Calculated properties

Formula  Case  Functional  Remark  Result
gas-phase reaction between Sn(CH3)4 and atomic Br yielding Sn(CH2)(CH3)3 and HBr by abstraction  -  r2SCAN-D4 on a saddle from the learned potential OrbMol-v2  not checked against measurements; DFT didn't confirm this saddle  transition-state electronic energy relative to the separated reactants (doublet path) 7.9 kJ/mol
gas-phase abstraction MoCp2Cl2 + H → MoCp2Cl + HCl  -  PW6B95-D3(BJ) on a saddle from the learned potential OrbMol-v2  not checked against measurements; DFT didn't confirm this saddle  transition-state electronic energy relative to the separated reactants (doublet path) 22.5 kJ/mol
gas-phase ligand exchange Nb((CH3)3CN)(N(CH3)2)3 + Si2H6 → NbH((CH3)3CN)(N(CH3)2)2 + CH3N(CH3)SiH2SiH3  -  PBE0-D3(BJ) on a saddle from the learned potential OrbMol-v2  not checked against measurements; DFT didn't confirm this saddle  transition-state electronic energy relative to the separated reactants (singlet path) 4.0 kJ/mol
gas-phase reaction MoO2Br2 + Si(NH2)3 → MoOBr2 + Si(O)(NH2)3  second reactant: a molecular model of a K centre, which is a threefold Si with an unpaired electron; surface modeled: silicon nitride  PBE0-D3(BJ) on a saddle from the learned potential OrbMol-v2  not checked against measurements; DFT didn't confirm this saddle  transition-state electronic energy relative to the separated reactants (doublet path, step 2 of 2) 73.4 kJ/mol
homogeneous gas reaction in which Rh(CH3)3F3 and Al(CH3)3 swap ligands to yield Rh(CH3)4F2 and Al(CH3)2F  -  ωB97M-V on a saddle from the learned potential OrbMol-v2  not checked against measurements; DFT didn't confirm this saddle; a species has a lower, rearranged form  transition-state electronic energy relative to the separated reactants (doublet path, step 1 of 2) -239.2 kJ/mol; transition-state electronic energy relative to the separated reactants (doublet path, step 2 of 2) -337.0 kJ/mol